Formula, Space group, System, Method, Result
CsMn2F6, P41212, -, a test of r2SCAN+rVV10's magnetic order (no splitting calculated), mean AM spin splitting at the HSE06 level 0.000 eV
Ti2Nb7V, P4mm, -, GGA-PBE, E_hull (compound itself excluded from the hull) 43 meV atom⁻¹
Ag5SbTe4, Cmc21, -, r2SCAN+rVV10, B0 38 GPa
HgTaBr7, P1, -, HSE, calculated minimum direct band gap 3.08 eV
FeOCl (iron(III) oxychloride), Imma, -, r2SCAN+rVV10, net magnetic moment μ 0.00 Bohr magnetons per atom
Li2LuAg, F-43m, -, r²SCAN, net magnetic moment μ 0.00 Bohr magnetons per atom
Rb2NiCl6, Fm-3m, -, GGA-PBE, calculated density 2.88 g cm⁻³; crystal binding energy relative to isolated atoms 2.86 eV atom⁻¹
Ba2Ir3B2, P63/mmc, non-spin-polarized, r²SCAN, mean atomic volume 18.0 Å³/atom
NbSe2ICl, P-1, -, r2SCAN+rVV10, mean atomic volume 26.8 Å³/atom
NaLaNiWO6, P21/m, -, r2SCAN+U, largest linear strain after removal of all sodium 2.4 %
GaO (gallium(II) oxide), P21/m, -, HSE, calculated E_gap 0.00 eV
ZrTiS4, P2/m, -, HSE06+D3, calculated minimum direct band gap 1.01 eV; calculated density 3.77 g cm⁻³; E_hull (compound itself excluded from the hull) 25 meV atom⁻¹
Zn3ScN3, P63/mmc, -, HSE, net magnetic moment μ 0.00 Bohr magnetons per atom
Cs2KZrOF5, I4mm, -, HSE, calculated minimum direct band gap 6.70 eV
K2CoMnO4, P4mm, -, r²SCAN, heat of formation -1.63 eV atom⁻¹
Cs2MnCrO4, C2221, -, GGA-PBE, net magnetic moment μ 0.38 Bohr magnetons per atom